PBE gives TaVRe2 [P2/m] a density of 16.38 g/cm³, a mean distance to the nearest neighbour of 2.675 Å, a lattice constant a of 2.736 Å, a lattice constant b of 4.379 Å, a lattice constant c of 5.182 Å and a β of the conventional cell of 99.44 °.
PBE gives TiVO4 [Pc] (+2.25% biaxial strain parallel to (001), zero out-of-plane strain) a mean distance to the nearest neighbour of 1.850 Å, a shortest distance from V to its first shell of neighbours of 1.843 Å and a longest distance from V to its first shell of neighbours of 2.110 Å.
r²SCAN gives Ca7La [P-6m2] a volume of 43 Å³ per atom.
PBE+D3(BJ) predicts that 1T-TiSe2 [P-3m1] has a density of states within about 0.2 eV of the Fermi level of 0.313 states/eV per atom and a mean Fermi velocity of 4.193 10⁵ m/s.
PBEsol gives Al2InGa3Sb6 [P31m] a volume of 30 Å³ per atom.
PBE gives Pr2TiAlO6 [R-3] a formation energy of -3.2 eV per atom.
PBE gives ordered Hf0.5Ti0.5N [P4/mmm] (2 GPa) a volume of 11 Å³ per atom.
LDA predicts that TiMoCN [P3m1] (-0.5% uniaxial strain along [0001]) has a computed band gap of 0.0 eV.